When a Ru substitutional on Zr in monoclinic ZrO₂ (charge +1, spin 3/2, about C1 symmetry, nucleus: Zr with 7 O at 2.04 to 2.25 Å, 3.2 Å from the atom with the most spin) is calculated with DD-PBE0 on HSE06 geometries (remark: not checked against measurements; the sign means little, as η is near 1), the CQ(⁹¹Zr) is -19.3 MHz.
We ran PBE0-D3(BJ)//ωB97X-D3(BJ) on the reactant complex of the gas-phase oxygen transfer NbHCp2 + N2O → NbH(O)Cp2 + N2 (triplet) (remark: not checked against measurements) and found that its enthalpy minus the summed enthalpies of the isolated reactants, all at 298 K is -26.6 kJ/mol.
When an In atom (with a share of the trapped electrons; neighbours O at 2.07, 2.14 and 2.18 Å; nearest metal In at 2.84 Å; 3.03 Å from the defect) at interstitial H (charge -1; as a hydroxyl; nearest metals Ga at 2.3 Å, Ga at 2.3 Å, Zn at 2.8 Å, Zn at 3.0 Å and In at 3.0 Å) in amorphous mixed oxide of indium, gallium and zinc in the atomic proportions 1:2:1 is calculated with r2SCAN (remark: a learned potential made the glass; metals trap two of the electrons, and in HSE06 such forms are almost never as stable as charge +1; includes a lasting rearrangement of the glass), the change in s-orbital occupation in the atomic sphere relative to the same atom in the defect-free structure is 0.13.
We ran HSE06 on a Be substitutional on Ga next to a Si substitutional on Ga in monoclinic Ga₂O₃ (charge-state-specific ground-state geometry) (remark: the supercell may bias an open shell's anisotropy; not checked against measurements) and found that its ∂E^f/∂ε_biax, (001) plane, tensile ε > 0, q = +1, EF = VBM is 205 meV/% and its formation energy strain slope, uniaxial tension ∥ [100], q = +1, EF − E_VBM = 0 is 37 meV/%.
We ran HSE06 on the Ga_Si substitutional defect near the Si₃N₄/Al₀.₂₅Ga₀.₇₅N interface, polar-face model (2.8 Å into the amorphous Si3N4 from interface 2, the N face, (000-1), of Al0.25Ga0.75N against Si3N4, at a site bonded to 4 N) (remark: one site in one model) and found that its total spin magnetisation in charge state -1 is 0.00 Bohr magnetons, its closest-neighbor bond length of the Ga atom, to N, charge state -1 is 1.867 Å and its IAO partial charge on Ga (charge state -1) is 0.91 e.
When an Au substitutional on Ga in zinc-blende GaAs (F-43m, no. 216) (μ_tot(q = 0) = 2 μB, μ_tot(q = -1) = 1 μB) is calculated with HISS (remark: the spin is unsure; such values missed their lab check), the full width at half maximum of the emission band at 0 K for electron capture at charge 0 is 0.10 eV and the spectral width of the emission at T = 0 K (h⁺ capture, initial q = -1) is 0.10 eV.
When the reaction Si-O + H2S → Si-SH + H-O of one molecule with one Si-O bond in FSG (SiOF) with 7 at.% F (modeled as Si₃₆F₈O₆₈) (product of attack on a representative 1.61 Å Si–O bond, attacked Si initially coordinated by 4 O, leaving O by 2 Si at 168° to that bond) is calculated with r2SCAN+rVV10 (remark: the glass is a bond-switching model), the internuclear distance r between the attacked silicon and the leaving oxygen is 2.89 Å, the Si···S separation of the attacked centre and the guest molecule's S is 2.11 Å, the separation of the migrating hydrogen from the molecule-derived sulfur is 3.51 Å and the separation between the departing oxygen and the hydrogen being transferred is 0.97 Å.
When N on O's site next to Sn on In's site in bixbyite In2O3 (Ia-3) (in its lowest form at each charge) is calculated with r2SCAN (remark: not checked against measurements), the relaxation volume for q = +1, EF at the VBM is 0.4 Å^3 and the defect relaxation volume in charge state +1 at EF = E_CBM is 5.8 Å^3.
When the vapor-phase conversion of GaH₂(C₂H₅) and BH₃ into GaH₃ and BH₂CH₂CH₃ by exchange of ligands is calculated with ωB97X-D3(BJ), the ΔS_rxn at 298 K and 1 bar is 5.0 J/(mol K) and the reaction zero-point energy change ΔE_ZPE is -0.6 kJ/mol.
We ran transition-state theory on rev-vdW-DF2 with r2SCAN+rVV10's prefactor on a single aluminum adatom on a bare InAs(110) surface (remark: the same calculation in r2SCAN+rVV10 missed its lab check on barriers; the adatom is metastable, as it's lower once it enters or rearranges the surface) and found that its per-path rate constant for hopping in the direction with the second-lowest barrier at 25 °C is 17 s⁻¹, its per-path rate constant for hopping in the direction with the second-lowest barrier at 100 °C is 3500 s⁻¹, its per-path rate constant for hopping in the direction with the second-lowest barrier at 250 °C is 1.6e+06 s⁻¹ and its per-path rate constant for hopping in the direction with the second-lowest barrier at 400 °C is 4.5e+07 s⁻¹.
We ran r2SCAN+rVV10 on the reaction O-SiH3* + AcOH → O-SiH2(OAc)* + H2 (co-reactant's ligand exchange; following O-H* + SiH3(NiPr2) → O-SiH3* + HNiPr2; the grafted Si is bonded to one O of the surface) on α-cristobalite SiO2(101) with 4.9 single silanols per nm² (1.63 nm² cell) and found that its d(Si–O) of the new bond in the product is 1.69 Å.
We ran r2SCAN on an In atom (bonded to 5 O; 3.42 Å from the defect) at an O vacancy (charge +2; the missing O was bonded to 3 In and 1 Zn; nearest metals Zn at 2.1 Å, In at 2.4 Å, In at 2.5 Å, In at 2.6 Å and In at 3.1 Å) in amorphous In-Zn mixed oxide with a molar In-to-Zn ratio of 5:1 (remark: not checked against measurements; a learned potential made the glass; without the cell's charged background, about 0.2 eV higher per unit of positive charge; with the core hole its sign may differ) and found that its ΔEB(In 1s, initial state) with respect to the pristine-film In average is -0.10 eV and its ΔEB(In 1s, initial state) with respect to the same site in the defect-free cell is 0.09 eV.